Calculated properties

Task: estimate the HSE06 result for the As–Fe complex (As_N–Fe_Ga) in wurtzite GaN (charge +2, spin 5/2, about Cs symmetry, nucleus: N with 1 Fe at 1.91 Å and 3 Ga at 1.95 to 1.99 Å, 1.91 Å from the atom with the most spin, mean of 2 alike) (remark: a state with opposed spins is lower; not HSE06's ground state).
Answer: smallest-magnitude principal value of the ¹⁴N hyperfine tensor 2.61 MHz, intermediate-magnitude principal value of the ¹⁴N hyperfine tensor 3.05 MHz, ¹⁴N hyperfine A-tensor eigenvalue with the largest absolute value 4.48 MHz and core spin-polarisation contribution to the ¹⁴N Fermi contact term -1.55 MHz

Task: estimate the HSE06 result for C on N's site next to O on N's site in wurtzite AlN (P63mc) (charge -1, spin 1/2, about Cs symmetry, nucleus: N with 4 Al at 1.86 to 1.91 Å, 1.9 Å from the atom with the most spin, mean of 2 alike) (remark: this charge is never the stable one).
Answer: smallest-magnitude principal value of the ¹⁴N hyperfine tensor 26.2 MHz, intermediate-magnitude principal value of the ¹⁴N hyperfine tensor 26.4 MHz, ¹⁴N hyperfine A-tensor eigenvalue with the largest absolute value 31.7 MHz and core spin-polarisation contribution to the ¹⁴N Fermi contact term -1.16 MHz